MnFe2Co (Pmmm) (-1.5% uniaxial strain along [100]) was studied in DFT-PBEsol, where its near-Fermi-level density of states (DOS, window half-width ≈ 0.2 eV) equals 0.957 states/eV per atom, its average Fermi velocity equals 2.536 10⁵ m/s, its spin polarisation near the Fermi level equals 53.13 %, its maximum atom-resolved spin moment equals 2.499 μ_B, its energy difference ΔE with respect to the unstrained lattice equals 1.376 meV atom⁻¹ and its longitudinal stress in uniaxial tension (+) or compression (−) equals -3.005 GPa.
Within TPSS, Ni3Cu3In2 (R3m) (at 3 GPa) is found to have a near-Fermi-level density of states (DOS, window half-width ≈ 0.2 eV) of 0.523 states/eV per atom.